Crystal, Symmetry, Method, Result
Ag1 Ba3 F7, Cmcm, DFT-r2SCAN, distance between the nearest silver and fluorine atoms 2.34 Å; distance between the nearest barium and fluorine atoms 2.56 Å
La3Cu3Zn, Cmcm, DFT-r2SCAN, perceptual lightness L* 85; color coordinate a* -3; b* coordinate in CIELAB colour space 8; chroma C* 9
Se4 Ti1 Zr2, C2/m, DFT-r2SCAN, D(EF) 0.38 per eV per atom
Mo2 Nb2 Ti5, C2/m, DFT-r2SCAN, ρλ product along the least favorable axis 13.7 ×10⁻¹⁶ Ω m²
Al7 Cu5 La1, Imm2, DFT-r2SCAN, ρλ product along the least favorable axis 21.6 ×10⁻¹⁶ Ω m²
Cl6 In1 Na1 Pb2, R3, r2SCAN+rVV10, mean Bader basin volume V_Bader of Na 9.9 Å^3; mean Bader basin volume V_Bader of Pb 25.6 Å^3; mean Bader basin volume V_Bader of In 31.4 Å^3; mean Bader basin volume V_Bader of Cl 32.7 Å^3
Na2CdPdF6, P21/c, DFT-HSE06, calculated minimum direct energy gap 3.87 eV; calculated Eg (with SOC) 3.81 eV
Mg4 S1 Te3, Pmn21, r2SCAN+rVV10, average Bader charge of Mg 1.63 e; average Bader charge of Te -1.60 e; average Bader charge of S -1.71 e